Computed values

formula  case  method  remark  quadrupole coupling C_Q of ⁷¹Ga [MHz]  field-gradient asymmetry η
InGaZnO4 in the amorphous phase  Ga atom (bonded to 4 O; 3.69 Å from the defect) at interstitial H (charge -1; as a hydroxyl; nearest metals Ga at 2.5 Å, Ga at 2.7 Å, In at 2.8 Å, Ga at 3.2 Å and Zn at 3.2 Å)  r²SCAN  such values missed their lab check; a learned potential made the glass; it may ionize in a larger cell; metals trap two of the electrons, and in HSE06 such forms are almost never as stable as charge +1; includes a lasting rearrangement of the glass  12.7  0.07